We ran RPBE on the C_S–N_S center in 2H-tungsten disulfide (2H phase, experimental lattice constants, charge state -1, C_3v symmetry) and found that its C–N bond length at the defect is 1.697 Å.

When the removal of one surface atom as GaF3(g) on GaN(10-10) + 8.1 F/nm² (adsorbed on the bare surface) (lateral cell area of 0.99 nm²) is calculated with RPBE//r2SCAN+rVV10 (remark: not checked against measurements; a rebuilt layer, which a real surface needn't reach; an upper bound), the minimum removal energy over the sites sampled, any ligands coming from the surface is 3.63 eV.

We ran GGA-PBEsol on the band of the antisymmetric C-H stretch of CH3 bonded to C (mixed with the antisymmetric C-H stretch of CH2 bonded to C and Zn; the lower in wavenumber of 2 such; 3 modes per cell) at the reacting site after the step ZnEt2 → ZnEt* + Et* on Ru(0001), with a quarter layer of O in hcp hollows (2×2) (1.0 nm² cell) (remark: not checked against measurements; the product may have lower forms) and found that its IR intensity per cell from the dynamic dipole normal to the surface is 9.2 km/mol.

We ran spin-polarized r2SCAN+rVV10 on geometries relaxed without spin on ferroelectric orthorhombic (Pca2_1) Hf0.5Zr0.5O2(001) sandwiched between RuAl(110) electrodes under short-circuit conditions (8 cation planes thick, ordered alloy, CsCl-type RuAl strained to fit the film, abrupt single-domain model, polarization counted from cubic fluorite, with 1 O added for each outermost cation at its top interface, polarized toward the top interface) (remark: the same calculation in HSE06 missed its lab check) and found that its electron SBH at the interface on the tail side of the polarization vector is 1.60 eV, its electron Schottky barrier height with polarization pointing toward the interface is 1.53 eV, its Φp (P pointing away from the interface) is 3.01 eV and its Schottky barrier for holes ΦBp (P toward the contact) is 3.09 eV.

We ran LDA + Landauer transport on the bcc V(110) / fcc Ir(111) junction (listed from the bottom up, matched at 15:14 surface cells, strained by up to 1.8%, close-packed rows parallel) (remark: the same calculation in r2SCAN missed its lab check; an idealized interface; its magnetic state is unsure) and found that its specific resistance of the spin-up channel is 1.37 fΩ m² and its spin-down resistance-area product is 1.37 fΩ m².

We ran HSE on N on O's site next to a vacancy of Y in cubic Y2O3 [Ia-3] (charge -3, spin 1/2, on the Y site with 6 O at a mean 2.28 Å, about C1 symmetry, nucleus: Y with 1 N at 2.23 Å and 5 O at 2.23 to 2.43 Å, 2.23 Å from the atom with the most spin) and found that its atomic spin population (Voronoi partitioning) is 0.001 electrons, its PAW-sphere s spin population of the atom is -0.002 electrons, its PAW-sphere p spin population of the atom is -0.001 electrons, its d-orbital spin population in the atom's PAW sphere is -0.001 electrons and its f component of the site's PAW-sphere spin magnetisation is 0.003 electrons.

We ran r²SCAN on a Zn atom (bonded to 4 O; 3.47 Å from the defect) at interstitial H (charge -1; as a hydroxyl; nearest metals Ga at 2.3 Å, Ga at 2.5 Å, Ga at 2.5 Å, Zn at 3.0 Å and Zn at 3.5 Å) in amorphous Ga-Zn-O with Ga:Zn = 1:2 (remark: such values missed their lab check; a learned potential made the glass; metals trap two of the electrons, and in HSE06 such forms are almost never as stable as charge +1) and found that its ⁶⁷Zn quadrupole coupling C_Q (eQV_zz/h) is 35.0 MHz and its EFG asymmetry parameter η is 0.35.

We ran r2SCAN+rVV10//rev-vdW-DF2 on AlCl3* + CuI* → AlCl3I* + Cu* on Al/Cu-terminated θ-CuAl2(101) (remark: this method puts whole depositions too far uphill) and found that its reaction energy with each species adsorbed separately is 0.81 eV.

We ran transition-state theory on rev-vdW-DF2//r2SCAN+rVV10 on the etch step (*NH)SiF(CH3)2 + HF(g) → *NH2 + SiF2(CH3)2(g) (HF breaking the last Si-N back bond) on α-cristobalite SiO2(101) surface with 4.9 single silanols/nm² (periodic slab with a lateral area of 1.63 nm²) (remark: r2SCAN+rVV10 missed its lab check on barriers) and found that its log₁₀ of the barrier-crossing rate (s⁻¹ per free site) from the gas phase at 25 °C and 1 Torr is 0.4, its log₁₀ of the barrier-crossing rate (s⁻¹ per free site) from the gas phase at 250 °C and 1 Torr is 1.4, its log₁₀ of the barrier-crossing rate (s⁻¹ per free site) from the gas phase at 600 °C and 1 Torr is 2.0, its decadic logarithm of the barrier-crossing rate constant in s⁻¹ from the adsorbed state at 25 °C is 4.4, its decadic logarithm of the barrier-crossing rate constant in s⁻¹ from the adsorbed state at 250 °C is 7.7 and its decadic logarithm of the barrier-crossing rate constant in s⁻¹ from the adsorbed state at 600 °C is 9.4.

When gaseous Mn(C6H5O)(CO)3 (C6H5O has SMILES [O-]C=C1C=CC=C1) (from the crystal structure (P21/c, Z = 4, primitive cell)) is calculated with rev-vdW-DF2, the total dipole moment is 4.67 D, the lowest normal-mode frequency (harmonic) is 27 cm^-1 and the average Mn–C bond length is 2.008 Å.

We ran r²SCAN on an O atom (bonded to 3 In and 1 Ga; to 2 In and 1 Ga without the defect; 2.65 Å from the defect) at an O vacancy holding one H (charge -1; as H on metal; the missing O was bonded to 1 In and 2 Ga; nearest metals In at 1.7 Å, Ga at 1.9 Å, Ga at 2.4 Å, In at 3.2 Å and Ga at 3.4 Å) in amorphous In-Ga-O with In:Ga = 2:1 (remark: such values missed their lab check; a learned potential made the glass; it may ionize in a larger cell; metals trap two of the electrons, and in HSE06 such forms are almost never as stable as charge +1) and found that its ¹⁷O quadrupole coupling C_Q (eQV_zz/h) is 2.81 MHz and its EFG asymmetry parameter η is 0.52.

When an O atom (bonded to 3 Ga; 3.34 Å from the defect) at interstitial H (charge -1; as H on metal; nearest metals Ga at 1.6 Å, Zn at 2.5 Å, Zn at 3.0 Å, Zn at 3.1 Å and Zn at 3.2 Å) in amorphous Ga-Zn-O with Ga:Zn = 2:1 is calculated with r²SCAN (remark: not checked against measurements; a learned potential made the glass; usually not the lowest form at this charge; without the cell's charged background, about 0.2 eV higher per unit of positive charge; with the core hole its sign may differ), the initial-state O 1s core-level binding energy shift relative to the O average in the defect-free film is 0.80 eV and the defect-induced initial-state shift in the O 1s binding energy of the same atom is 0.23 eV.

We ran r2SCAN+rVV10 on EtSH adsorbed on Ge(100)-(2×1), with one SH and one H on each dimer, and every SH on the same side of the row (molecular adsorption, coverage 0.78 nm⁻²) (remark: not checked against measurements) and found that its adsorbate binding energy Eb (more negative = stronger binding) is -0.43 eV.

We ran HSE on Ir_Ti in rhombohedral barium titanate [No. 160] and found that its lowest stable net charge is -1 e.

We ran a mean-field microkinetic model on rev-vdW-DF2 (worse than guessing on published processes) on thermal atomic layer deposition of TiSi2 on the Si-terminated (021) surface of C49-phase TiSi2 (lattice parameters a < c < b) using TiF4 followed by SiH4 (doses: 10 Pa for 2 s then 100 Pa for 10 s, with 5 s purges) (remark: this model missed its lab check; some by-products' volatility is assumed; self-limited growth) and found that its net Si GPC at 200 °C is 0.70 atoms/nm², its net Ti GPC at 200 °C is 0.35 atoms/nm², its net Si GPC at 300 °C is 10 atoms/nm² and its net Ti GPC at 300 °C is 5.2 atoms/nm².

When Ba_Hf in baddeleyite-type hafnium oxide (charge -1, spin 1/2, about C1 symmetry, nucleus: Ba with 8 O at 2.38 to 3.27 Å, part of the defect, 4.43 Å from the atom with the most spin) is calculated with PBEsol on HSE06 geometries (remark: this charge is never the stable one), the e²qQ/h of ¹³⁷Ba is -117 MHz and the atomic spin population (Voronoi partitioning) is 0.027 electrons.